First-principles data

We ran PW6B95-D3(BJ)//ωB97X-D3(BJ) on the ligand exchange Ta(N(CH3)2)5 + Si2H6 → TaH(N(CH3)2)4 + CH3N(CH3)SiH2SiH3 in the gas phase (remark: not checked against measurements) and found that its singlet TS enthalpy relative to isolated reactants (T = 298 K) is 31.9 kJ mol⁻¹.
We ran r2SCAN on Ti diffusion along the coincident-site Rh(111)/TaN(0001) heterointerface (Ta-terminated, WC-type TaN) (16:13 lattice match, 13.9° rotation, strains of 1.5% and 1.5% in TaN) (remark: this method missed its lab check; an idealized interface) and found that its activation energy for diffusion along [-101] (including any defect formation energy) is 3.07 eV, its activation energy for diffusion along [1-21] (including any defect formation energy) is 3.07 eV, its change in diffusion activation energy from bulk to boundary (direction of lowest activation energy) is -0.66 eV and its Ea,gb(min) − Ea,bulk + ΔE_seg is -0.47 eV.
When chemisorbed atomic F adlayer on mixed Al/Cu-terminated θ-CuAl2(101) (supercell area of 1.41 nm²) is calculated with RPBE//rev-vdW-DF2 (remark: not checked against measurements; the surface itself rearranges), the average formation energy per adsorbate with respect to F2 gas, 6.4 adsorbates/nm² is -3.96 eV.
We ran optB88-vdW//rev-vdW-DF2 on SiH3CH3(ads) → SiH2CH3(ads) + H(ads) on iPr-dad-precovered (0.6 nm⁻²) Co/Si-terminated CoSi(100) (1.56 nm² cell, iPr-dad: 1,4-diisopropyl-1,4-diazabutadiene) (remark: the same calculation in rev-vdW-DF2 missed its lab check on clean surfaces' barriers; an adsorbed state may be short-lived; it may split as it lands) and found that its activation barrier relative to the adsorbed reactant is 0.26 eV.
We ran HSE06-D3(BJ)//r2SCAN+rVV10 on the reaction BH3(g) → BH2* + H* (dissociative adsorption; BH2 goes to the Ge atom and H to the Si atom) at the two atoms of one dimer (bare Si and bare Ge) on clean Si0.5Ge0.5(001)-2×1, strained to the lattice of Si (−2.0%) (2.36 nm² cell) (remark: r2SCAN+rVV10 missed its lab check on barriers; one random arrangement of the alloy; other bonds change too) and found that its Ea,rev is 0.20 eV.
We ran HSE06 on r2SCAN+rVV10 geometries on BN in P63/mmc (layered hexagonal structure, uniaxial tension along [2-1-10], other stresses relaxed) (remark: past the first instability in r2SCAN+rVV10; on a coarse k-mesh that may miss the band edges) and found that its band gap at r2SCAN+rVV10's highest stress is 2.29 eV.
When amorphous indium gallium oxide (1:1 In:Ga) with one O replaced by Cl is calculated with r2SCAN (remark: a learned potential made the glass; not checked against measurements), the σ(ΔE_rxn) over sites for filling V_O from ½Cl2 (q = +2 → +1, EF = EC) is 0.64 eV.
When C_O with added H near the a-Al2O3/a-InGaZn4O7 interface (distance from interface 1 into the amorphous Al2O3: 0.3 Å) is calculated with HSE06 (remark: one site in one model; not checked against measurements), the Eb(H) at constant q = +1 (vs. free H atom, Eb > 0 means bound) is 3.35 eV, the Eb(H) at constant q = 0 (vs. free H atom, Eb > 0 means bound) is 2.45 eV and the Eb(H) at constant q = -1 (vs. free H atom, Eb > 0 means bound) is 3.78 eV.
We ran r2SCAN on interfacial Bi at coincident Cu(111)/w-AlN(0001) (Al-terminated) (one solute atom per 0.72 nm², with AlN strained -2.2% and -2.2% to fit a 13:9 surface-cell match at 13.9° rotation) (remark: not checked against measurements; an idealized interface, with no sites tried inside the AlN; the conductor would break within itself first) and found that its ΔE_seg^s, bulk Cu substitutional site → Cu fracture surface (negative if segregation is favored) is -2.78 eV.
We ran r2SCAN on cubic SrTiO3 (Pm-3m) with W on 3.7% of the Ti sites (6.2×10²⁰ cm⁻³) (periodic array of neutral dopants, at the undoped r2SCAN lattice, no spin-orbit coupling) (remark: not checked against measurements) and found that its height of the Fermi level above the conduction band bottom is 0.196 eV.
We ran B3LYP-D4/C-PCM on the second intermediate in the aqueous cleavage of the Si-Si bond of SiH3-SiH3 (a cluster model of silicon) by OH⁻ (4 further explicit waters, etchant at 1 mol/L, associative path; at this point: with the bond broken and a new group on the center) and found that its silicon–silicon separation along the bond to the leaving group is 4.278 Å, its Si–O distance to the incoming group is 1.658 Å and its angle between the newly bound group and the leaving group at the reaction center is 41 °.
When bare TaN(100) in the cubic structure following hydrogen adsorption, 2.6 × 10¹⁴ cm⁻² H added (0.77 nm² supercell) is calculated with r2SCAN+rVV10 (remark: from a provisional projection; r2SCAN+rVV10's magnetism here may be an artefact; the starting surface has a lower form), the mean H-Ta ICOHP for added hydrogen bonded to 1 Ta is -4.03 eV and the avg. H-Ta bond order from ICOBI, added H on 1 Ta is 0.74.
When NH3-mediated hydrolytic cleavage of the Si–H bond of SiH3-H in water (plus 3 explicit H2O, etchant conc. 1 M, proceeding associatively) is calculated with DLPNO-CCSD(T)/CBS//B3LYP-D4 plus ωB97M-V/SMD solvation (remark: this method missed its lab check; rough, as its top isn't a saddle), the ΔG‡ at 25 °C (maximum rise in G from the reactants or any prior minimum) is 109.7 kJ mol⁻¹ and the log10 of the pseudo-first-order Eyring rate constant per bond in s⁻¹ at 25 °C and 1 mol/L etchant is -6.4.
When InGaZnO4 in the R3m structure with 2.78% I occupancy of the O positions (dopant density 1.4×10²¹ cm⁻³) (separate Ga and Zn layers, neutral dopants (periodic supercell), site neighbored by 1 Ga and 3 Zn, pristine r2SCAN lattice, spin-orbit coupling excluded) is calculated with TASK on r2SCAN geometries (remark: not checked against measurements), the height of the Fermi level above the conduction band bottom for rigid-band doping of the pure crystal to the same free-electron density is 1.249 eV and the rigid-band density of states at the Fermi level of the undoped host at the same electron concentration is 2.1e+21 per eV per cm³.
When gaseous SnH2(OMe)2 (name: dihydridodimethoxotin) is calculated with binary-encounter-Bethe (BEB) theory on G0W0 levels//ωB97X-D3(BJ) (remark: not checked against measurements), the E(σ_max) for electron-impact ionization is 76 eV.
We ran DD-r2SCAN on Bi_B in cubic BAs (lowest-energy configuration for each charge state) (remark: not checked against measurements) and found that its diagonal component of the isotropic elastic dipole tensor, P11 = P22 = P33 (charge state +1, EF at VBM, positive for lattice expansion) is 26.4 eV.
We ran r2SCAN+rVV10 on a C atom (bonded to 2 H, C and S) of intact adsorbed EtSH on hydroxylated m-HfO2(-111) surface with terminal OH, bridging OH and H2O coverages of 2.3, 2.3 and 2.3 nm⁻² (adsorbed at an areal density of 0.76/nm²) and found that its C–H bond length is 1.09 Å, its C–C bond length is 1.51 Å, its C–S bond length is 1.83 Å and its perpendicular height above the outermost heavy atom of the adsorbate-free substrate is 1.5 Å.
We ran r2SCAN on interstitial H near the orthorhombic HfO2(100)/amorphous SiO2 interface (2.8 Å into the amorphous SiO2 from interface 2, bonded to 1 O at charge +1, bonded to 1 Hf + 1 Si at charge -1, Fermi level at the VBM of orthorhombic HfO2, against H2 molecules) (remark: one site in one model; not checked against measurements) and found that its formation energy (q = 0) is 2.20 eV.
We ran HSE06 on C_O in hexagonal La2O3 (total spin moment of 2 μB in the 0 charge state and 1 μB in the -1 charge state) (remark: the carrier changes its orbital on the way; the host also self-traps holes; such barriers missed their lab check, and real ones can be far lower) and found that its Marcus activation energy for hole capture by the defect in charge state -1 is 1.71 eV.
We ran rev-vdW-DF2 on cyclo[CH2CH2CH2CH2CH2CH2CHCH] adsorbate on the Al/Cu-terminated (001) surface of CuAl in its η2 phase (axis setting b < c < a) (remark: this method missed its lab check) and found that its adsorption energy ΔE_ads (exothermic negative) is -1.38 eV and its formation energy referenced to gas-phase CH4 and H2 is 5.48 eV.
When single Nb atom on Se-deficient freestanding monolayer InSe, one Se atom removed from the top surface is calculated with HSE06+rVV10 on r2SCAN+rVV10 geometries (remark: the same calculation in r2SCAN+rVV10 missed its lab check), the Eb at the lowest-energy site, relative to the free atom (positive = bound) is 4.28 eV and the energy at the most stable site relative to an adatom on the pristine sheet is -1.84 eV.
When the reaction Hf(N(CH3)2)4(g) + 1/2 Si2H6(g) → HfSi(s) + 4 CH3NCH2(g) + 7/2 H2(g) is calculated with rev-vdW-DF2 (remark: this method missed its lab check, putting depositions too far uphill), the electronic energy of reaction is 4.81 eV, the free energy of reaction, ΔGr, at 200 °C and a partial pressure of 1 bar for each gas is 0.33 eV, the free energy of reaction, ΔGr, at 300 °C and a partial pressure of 1 bar for each gas is -0.46 eV and the free energy of reaction, ΔGr, at 400 °C and a partial pressure of 1 bar for each gas is -1.25 eV.
When Zn2SnO4 (P4122) with Ce on 6.25% of the Zn sites (1.5×10²¹ cm⁻³) (periodic array of neutral dopants, site beside 4 O, at the undoped r2SCAN lattice, site symmetry 2, no spin-orbit coupling) is calculated with HSE06 on r2SCAN geometries (remark: not checked against measurements), the doping-induced shift of the lowest level of the split valence band edge (minority spin) is -0.171 eV, the host VBM character of the lowest VBM-derived minority-spin level is 21 %, the energy shift on doping of the second-lowest component of the split valence band maximum in the minority-spin channel is -0.096 eV, the spectral weight of the second-lowest-energy component of the split valence band maximum in the minority-spin channel is 17 %, the doping-induced shift of the third-lowest split valence-band-edge level in the minority-spin channel is -0.010 eV and the relative spectral weight of the third-lowest level of the split VB edge, minority spin is 50 %.
We ran PBEsol on HSE06 geometries on a nearest-neighbor Y_Zr–Vac_O pair in monoclinic ZrO2 in P21/c (charge 0, spin 1/2, on the O site with 3 Zr at a mean 2.09 Å, about C1 symmetry, nucleus: O with 3 Zr at 2.11 to 2.30 Å and 1 Y at 2.29 Å, 4.52 Å from the atom with the most spin) and found that its ¹⁷O isotropic hyperfine coupling constant is -3.91 MHz, its anisotropic part b of the ¹⁷O hyperfine interaction (A∥ = a_iso + 2b) is -2.96 MHz, its electric quadrupole interaction constant eQV_zz/h of O-17 is 1.39 MHz and its integrated spin magnetization in the atom's Voronoi volume is 0.045 electrons.